Simulation summary

Within r2SCANh, Ag8Zn16Al7BO32 (I-42m) is found to have a volume per atom of 11.8 Å3/atom.
magnesium mercury zinc selenide (Mg2HgZn2Se5) (C2) was studied in r2SCAN+rVV10, where its volume per atom equals 25.0 Å3/atom.
tantalum aluminum carbide (Ta7Al14C18) (P1) (no spin) was studied in DFT-r2SCAN, where its volume per atom equals 11.2 Å3/atom.
AlAsGa2Te3 (Cm) was studied in r2SCAN+rVV10, where its volume per atom equals 28.6 Å3/atom.